## SiH3Cl* → SiH2Cl* + H* on I-precovered, Si-terminated Mo3Si(110) (5.9 I/nm²), supercell area of 1.35 nm²
harmonic transition-state theory on RPBE//rev-vdW-DF2 results
remark: the layer rearranges into a higher form than its reference, and a lower one may exist; getting through the layer probably has a higher barrier; the reactant is unbound in this method, so this means little
log10 of the rate constant of the forward reaction in s⁻¹ at 200 °C: -3.8
log10 of the rate constant of the forward reaction in s⁻¹ at 300 °C: -1.2
log10 of the rate constant of the forward reaction in s⁻¹ at 400 °C: 0.6